Computed values

Formula	Symmetry	Functional	Energy of mixing ΔE_mix (reference states: Ba₂MgS₂Br₂ and Sr₂MgS₂Br₂, both in space group I4/mmm) [meV per atom]
Ba3SrMg2S4Br4	Amm2	r²SCAN	1.404
BaSrMgS₂Br₂	#63	HSE	3.717